{"compound": "amorphous In-Ga-Zn oxide (In:Ga:Zn = 2:1:2)", "system": "10 O atoms (those within 4 Å of the defect) at an O vacancy (charge +2; the missing O was bonded to 3 In; nearest metals In at 2.5 Å, In at 2.5 Å, In at 2.5 Å, In at 3.3 Å and Zn at 3.4 Å)", "method": "r²SCAN", "remark": "not checked against measurements; a learned potential made the glass; includes a lasting rearrangement of the glass; without the cell's charged background, about 0.2 eV higher per unit of positive charge", "mean initial-state O 1s binding-energy shift (relative to the same atoms without the defect) [eV]": 0.10}
{"compound": "rearranged form of amorphous Si3N4 with F and NH", "system": "recoil ejection of H from the surface, kick along the outward normal to the H atom, which has 1 H-N bond to the surface and is outermost, 1.16 nm² cell at 0 K", "method": "RPBE on r2SCAN geometries", "remark": "not checked against measurements; a learned potential made the glass", "frozen-atom removal energy (to take neutral H far away with every atom frozen) [eV]": 4.84}
{"compound": "atomic P adsorbed on Al/Ir-terminated IrAl(110)", "method": "RPBE//rev-vdW-DF2", "remark": "the same calculation in rev-vdW-DF2 missed its lab check", "formation energy (against PH3(g) and H2(g)) [eV]": -1.02}
{"compound": "gaseous Co(tfac)2", "system": "tfac: trifluoroacetylacetonato", "method": "r2SCAN-D4//PBE0-D3(BJ)", "energy of the doublet relative to the quartet [kJ/mol]": 17.3}
{"compound": "a-InZnO (In:Zn = 1:1)", "system": "O atom (neighbours Zn at 2.07 Å (which has 4 O), In at 2.13 Å (5 O), In at 2.14 Å (5 O), In at 2.14 Å (5 O); 2.26 Å from the defect) at an O vacancy (charge +2; the missing O was bonded to 4 In; nearest metals In at 2.3 Å, In at 2.3 Å, In at 2.3 Å, In at 2.5 Å and In at 3.3 Å), 1 eV broadening, energy scale calibrated to ZnO's measured peak", "method": "LAK with a full core hole on r2SCAN geometries", "remark": "not checked against measurements; a learned potential made the glass; the structure isn't a minimum in HSE06; includes a lasting rearrangement of the glass", "peak cross-section of the O K-edge absorption (1st of 2 peaks) [Mb]": 1.02, "peak cross-section of the O K-edge absorption (2nd of 2 peaks) [Mb]": 0.69}
{"compound": "reconstructed bare β-Ga2O3(010) after substitution of F for O (10.2 O sites per nm², 2 F per site)", "system": "reaction O(surface) + F2(g) → 2 F(surface) + 1/2 O2(g), 1.37 nm² cell", "method": "RPBE//r2SCAN+rVV10", "remark": "not checked against measurements; a rebuilt layer, which a real surface needn't reach", "mean reaction energy (from zero up to this coverage) [eV]": -4.13}
{"compound": "single Zn adatom on a free-standing pristine 1T-TiS2 monolayer", "method": "RPBE on r2SCAN+rVV10 geometries", "remark": "not checked against measurements", "barrier to pass through the sheet from where it lands [eV]": 2.12}
{"compound": "gaseous SiMe3(Me-amd)", "system": "Me-amd: N,N'-dimethylacetamidinato", "method": "PBE0-D3(BJ)", "shortest Si-C distance (centre to ligand) [Å]": 1.868, "longest Si-C distance (centre to ligand) [Å]": 1.880, "shortest Si-N distance (centre to ligand) [Å]": 1.779, "longest Si-N distance (centre to ligand) [Å]": 2.770, "intrinsic atomic orbital charge on the central Si [e]": 1.28, "Bader charge on the central Si [e]": 2.92}
{"compound": "HfZrO4", "space_group": "Pc", "system": "interstitial H, polar orthorhombic phase, Hf and Zr in alternate (001) planes, charge -1, C1 symmetry", "method": "r²SCAN", "bond length H-Zr (at the defect, 96-site cell, one k-point) [Å]": 1.947, "net spin moment [μB]": 0}
{"compound": "bare W(110)", "system": "Mo(CO)6 adsorbed on a full inhibitor layer of thiophene (bound by thiophene → C4H4S*; 2.7 per nm²), less one molecule per cell,, 1.48 nm² cell", "method": "optB88-vdW//r2SCAN+rVV10", "remark": "not checked against measurements", "molecular adsorption energy (negative if bound) [eV]": -0.67}
{"compound": "Pd5Cu5B2", "space_group": "F-43m", "system": "r2SCAN structure", "method": "GGA-PBEsol", "mean Fermi velocity [×10⁵ m/s]": 4.06}
{"compound": "RhCp adsorbed on Rh(211)", "method": "rev-vdW-DF2", "net Bader charge on the adsorbate [e]": -0.05, "work function change on adsorption (one adsorbate per 1.07 nm²) [eV]": -0.79, "highest harmonic wavenumber of the adsorbate [cm-1]": 3113}
{"compound": "interstitial H near the interface of HfO2/SiO2 on Si(110)", "system": "2.7 Å into the amorphous SiO2 from interface 3, the second interface of SiO2 with HfO2, bonded to 1 O at charge +1, bonded to 1 Hf at charge -1", "method": "HSE", "remark": "one site in one model; one charge is only metastable; its depth differs with its charge; this method missed its lab check; includes rebonding", "mass-weighted displacement ΔQ between the charge states (+1/0) [amu^½ Å]": 8.6}
{"compound": "amorphous InGaZnO4 of low density (4.75 g/cm³)", "system": "O atom (bonded to 1 In, 1 Ga and 1 Zn at 1.82 to 2.13 Å), defect-free, quenched sample 4", "method": "r²SCAN", "remark": "such values missed their lab check; a learned potential made the glass", "quadrupole coupling C_Q of ¹⁷O [MHz]": 5.36, "field-gradient asymmetry η": 0.65}
{"compound": "an isolated pair of neutral Mg and Se atoms", "system": "lowest electronic state found, head-on collision, by centre-of-mass energy", "method": "scalar-relativistic MP2", "remark": "not checked against measurements", "distance of closest approach (at 1000 eV) [Å]": 0.4677, "distance of closest approach (at 3000 eV) [Å]": 0.3088}
{"compound": "SnS-type SnTe monolayer", "system": "at -2% strain along the armchair axis with the other axis held, relaxed from a polar start", "method": "PBEsol with spin-orbit coupling", "remark": "not checked against measurements; it has no polar well", "valence band maximum relative to the vacuum above (at 0.80 of the way from Γ to Y) [eV]": -3.745, "conduction band minimum relative to the vacuum above (at 0.80 of the way from Γ to X) [eV]": -3.542}
{"compound": "ionization of the monoanion [VO(O2)2(H2O)]⁻ to the dianion [VO(O2)2(OH)]²⁻ and H⁺ in aqueous media", "system": "ligand, in any protonation state: peroxide", "method": "r2SCAN-D4/SMD//B3LYP-D4 with 12 explicit outer waters", "remark": "the same calculation in ωB97M-V/SMD missed its lab check; the method's mean absolute error on like measurements is 2.6 log units", "pKa at 25 °C": 8.0}
{"compound": "Si(100)-(2×1) with one Cl on each dimer atom and adsorbed SiF2", "system": "coverage 0.85 per nm², intact", "method": "rev-vdW-DF2//r2SCAN+rVV10", "remark": "not checked against measurements; at best metastable, as a reacted form is lower in r2SCAN+rVV10", "adsorption energy (negative if bound) [eV]": -0.16}
{"compound": "In-Ga-Zn oxide (amorphous, 1:1:2 metal atomic ratio)", "system": "In atom (bonded to 5 O; to 6 O without the defect; 3.36 Å from the defect) at interstitial H (charge -1; as H on metal; nearest metals Zn at 1.7 Å, Zn at 1.7 Å, Ga at 2.5 Å, Zn at 3.0 Å and Ga at 3.2 Å)", "method": "r²SCAN", "remark": "such values missed their lab check, which had only other elements; a learned potential made the glass; usually not the lowest form at this charge", "quadrupole coupling C_Q of ¹¹⁵In [MHz]": 170, "field-gradient asymmetry η": 0.60}
{"compound": "one Ga atom on free-standing monolayer 1H-MoS2 with one S vacancy in the upper face", "system": "where it lands from above", "method": "r2SCAN+rVV10", "Bader charge of Ga [e]": 0.42, "Hirshfeld moment of Ga [μB]": 0.04, "net spin moment [μB]": 1, "shortest Ga-Mo distance [Å]": 3.19}
{"compound": "monoclinic β polymorph of Ga2O3 (C2/m) with Ga-site Nb doping (site fraction 8.33%, dopant density 3.2×10²¹/cm³)", "system": "periodic array of neutral dopants, site beside 6 O, at the undoped r2SCAN lattice, site symmetry m, no spin-orbit coupling", "method": "HSE06 on r2SCAN geometries", "remark": "not checked against measurements", "share of the conduction band edge on Nb [%]": 4.6, "spin splitting of the conduction band edge (minority minus majority) [eV]": -0.014}
{"compound": "porous organosilicate glass (SiCOH) with two methyl groups to three Si (modelled as Si27C18O45H54)", "system": "one CO2 molecule, at one cell's bottleneck, centred 2.64 Å from the nearest atom of the undisturbed glass, closest contact C to H 2.75 Å, at the transition state", "method": "r2SCAN+rVV10", "remark": "the glass is a bond-switching model; one of the path's saddles is unconfirmed, so the barrier may be too low; a lower path may be missing", "harmonic wavenumber of the guest with the glass held still (highest mode) [cm-1]": 2410, "harmonic wavenumber of the guest with the glass held still (2nd highest mode) [cm-1]": 1360, "harmonic wavenumber of the guest with the glass held still (3rd highest mode) [cm-1]": 650, "harmonic wavenumber of the guest with the glass held still (4th highest mode) [cm-1]": 640, "harmonic wavenumber of the guest with the glass held still (5th highest mode) [cm-1]": 50, "harmonic wavenumber of the guest with the glass held still (6th highest mode) [cm-1]": 50}
{"compound": "hydroxylated α-Al2O3 (0001) facet with bridge-bonded OH at a surface concentration of 15.3/nm²", "system": "C atom (in a molecule with no bond to the surface; bonded to 3 F and C; one of 2 alike) of intact adsorbed hexafluoroacetylacetone (enol), coverage 0.73 per nm²", "method": "PBEsol ΔSCF on r2SCAN+rVV10 geometries", "remark": "its lab check passed, but had no case like this; at best metastable, as a reacted form is lower; less sure, as electrons probably drifted into a level that the hole pulls down", "core-level C 1s binding energy (from the vacuum level of the adsorbate-free surface, calibrated to one measured line) [eV]": 297.41}
{"compound": "LaRh2Ge2", "space_group": "I4/mmm", "system": "r2SCAN structure", "method": "r2SCAN + Boltzmann transport with a constant mean free path", "remark": "not checked against measurements", "transverse orbital magnetoresistance Δρ/ρ (averaged over three axes, with field times mean free path at 100 T nm) [%]": 0.74, "transverse orbital magnetoresistance Δρ/ρ (averaged over three axes, with field times mean free path at 1000 T nm) [%]": 24, "longitudinal orbital magnetoresistance Δρ/ρ (averaged over three axes, with field times mean free path at 100 T nm) [%]": 0.28, "longitudinal orbital magnetoresistance Δρ/ρ (averaged over three axes, with field times mean free path at 1000 T nm) [%]": 11}
{"compound": "polar orthorhombic (Pca21) Hf0.5Zr0.5O2 with Al on 6.25% of the cation sites and compensating vacancies on 1.56% of the O sites", "system": "(001) film at 0% biaxial strain, one quasi-random Hf15Zr15Al2O63 cell, single domain, axis 1 the long one and 3 along the polarization as counted from fluorite", "method": "GGA-PBEsol", "remark": "not checked against measurements", "piezoelectric constant d33,f of a clamped film (along its normal) [pm/V]": -4.08}
{"compound": "free-standing (100) film of 5 cation layers cut from body-centred tetragonal (P42/mnm) GaN", "system": "indexed on a 5.5 × 5.5 × 3.2 Å cell, bare", "method": "r2SCAN+rVV10", "remark": "not checked against measurements", "surface stress along the cell's 3.19 Å edge (positive if tensile) [N/m]": -1.31, "surface stress perpendicular to the cell's 3.19 Å edge (positive if tensile) [N/m]": -1.33, "magnitude of the shear surface stress along the cell's 3.19 Å edge [N/m]": 0.00}
{"compound": "titanium diantimonide", "space_group": "I4/mcm", "system": "r2SCAN structure", "method": "GGA-PBEsol", "product ρλ of resistivity and mean free path (constant mean free path, along a) [×10⁻¹⁶ Ω m²]": 79.3, "product ρλ of resistivity and mean free path (constant mean free path, along c) [×10⁻¹⁶ Ω m²]": 58.9, "product ρλ of resistivity and mean free path (constant mean free path, from the conductivity's mean over directions) [×10⁻¹⁶ Ω m²]": 71.1}
{"compound": "amorphous TiO2 film surface with an areal OH density of 4.1/nm²", "system": "MoCl5 adsorbed on a full inhibitor layer of aniline (bound by aniline + OH* → C6H6N* + H2O; 2.7 per nm²), 1.46 nm² cell", "method": "HSE06-D3(BJ)//r2SCAN+rVV10", "remark": "not checked against measurements; includes a rearrangement of the surface; its electronic state is in doubt; one patch of a glass that a learned potential made", "molecular adsorption energy (negative if bound) [eV]": -1.70}
{"compound": "polar Pca2₁ phase of ZrO2 with 9.38 cat.% Pb and compensating vacancies on 4.69% of O sites", "system": "stress-free, one quasi-random Zr29Pb3O61 cell", "method": "HSE", "remark": "not checked against measurements", "lattice constant a [Å]": 5.324, "lattice constant b [Å]": 5.061, "lattice constant c [Å]": 5.152}
{"compound": "polar Pca2₁ phase of Hf0.5Zr0.5O2 with 6.25 cat.% Sr and compensating vacancies on 3.12% of O sites", "system": "(001) film at -2% biaxial strain, one quasi-random Hf15Zr15Sr2O62 cell", "method": "LDA", "remark": "not checked against measurements", "lattice constant a [Å]": 5.115, "lattice constant b [Å]": 4.902, "lattice constant c [Å]": 5.138}
{"compound": "amorphous SiO2 film surface with an areal OH density of 4.1/nm²", "system": "MoCl5 adsorbed on a full inhibitor layer of 1,3-dimethylimidazol-2-ylidene (bound by IMe + H* → C5H9N2*; 0.7 per nm²), 1.45 nm² cell", "method": "optB88-vdW//r2SCAN+rVV10", "remark": "not checked against measurements; includes a rearrangement of the surface; one patch of a glass that a learned potential made; the slab has a lower form", "molecular adsorption energy (negative if bound) [eV]": -2.14}
{"compound": "diamond (carbon)", "system": "Mo on a lattice site, with the pure elements as reservoirs", "method": "r2SCAN with HSE06 band edges", "remark": "not converged with the cell's size; not checked against measurements", "formation energy with Fermi level in mid gap [eV]": 12.15, "most stable charge with Fermi level in mid gap [e]": 0.00}